Calculated properties

Compound & Symmetry & Case & Theory & Calculated band gap [eV] \\
\hline
In₃CdSr₂ & Cm & - & HISS & 0.0 \\
AlB₂N₃ & I-4m2 & under 6 GPa & DFT-HSE06 & 4.7 \\
tetragonal SiS2 & I-42d & - & CAM-B3LYP & 7.0 \\
Y6SnSiC2 & Fm-3m & - & DFT (LDA) & 0.0 \\